Computed values

At the r2SCAN+rVV10 level, BiMg3Al5Te9 (Pm) shows a mass density of 4.61 g/cm3, a formation energy with respect to competing phases of 43 meV per atom and an E_coh per atom of 3.34 eV/atom.
According to r2SCAN, MoOs₃Al₂ intermetallic (#164) has a transport spin polarization (negative if minority spins dominate) of 0.00 %, a lowest plasma frequency ωp along any direction of 1.89 eV, an ωp (maximum over directions) of 1.91 eV, a resistivity–MFP product of 47.4 10⁻¹⁶ Ω m², a resistivity × electron MFP, best axis of 47.1 10⁻¹⁶ Ω m² and a resistivity times electron mean free path along the axis where the product is largest of 48.2 10⁻¹⁶ Ω m².
At the HSE06 level, Sn₄Al₇Mg₄Na₁₅O₃₀ (#1) shows a computed minimum direct energy gap of 1.42 eV and a computed band-gap energy (incl. SOC) of 1.33 eV.
At the r2SCAN level, the scandium molybdenum nitride Sc₃Mo₈N₁₆ (#194) shows a magnetic moment of 0.0 Bohr magnetons per atom.
At the r2SCAN level, CrLaTeO₆ (#163) shows a V/N of 13 Å³ per atom.
According to derived from HSE06, and from the study of self-trapping (r2SCAN, with the carrier's self-interaction removed), with any spin-orbit correction, CuAlPO₄F (#2) has a computed conduction band minimum relative to the small hole polaron level, with any spin-orbit correction to Eg of 2.90 eV.
According to r2SCAN+rVV10, CuMgBeInTe4 (Pc) has a mass density of 5.24 g/cm3, a formation energy with respect to competing phases of 28 meV per atom and an E_coh per atom of 3.32 eV/atom.
According to r2SCAN, the tantalum tungsten molybdenum nitride Ta₃W₁₂MoN₂₄ (#162) has a shear modulus G of 196 GPa and an elastic modulus of 474 GPa.
At the r2SCAN+U level, the lanthanum tungsten oxide La₂WO₆ (#19) shows a bulk modulus of 113 GPa.
According to r2SCAN, Zr₂Si₂SbTe (#129) has a bulk modulus of 101 GPa.
According to r2SCAN, CaNb2O4 (Cmm2) has a magnetic moment of 0.0 Bohr magnetons per atom.
According to r2SCANh, ReAl₁₅Ag₁₆Se₂₄S₈ (#1) has a V/N of 24 Å³ per atom.